{"compound": "orthorhombic Ba₄Ag₄ZnCoO₄Se₄", "space_group": "Cmmm", "method": "hybrid DFT (HSE06)", "remark": "doubtful: it includes the strain energy of another functional's geometry", "energy of mixing from Ba2Ag2CoO2Se2 and Ba2Ag2ZnO2Se2 in the I4/mmm structure [meV/atom]": -9.197}